Computed values

[r²SCAN+rVV10] TeAsCl in P6_3mc, nanosheet, 1 layer: mean electron effective mass = 0.17 m_e
[r²SCAN+rVV10] wolframite-type ScTaO4 in P2/c, Hf substituting for Sc, 1 in 4: net spin moment of the cell = 0.955 μB, largest spin moment on one atom = 0.112 μB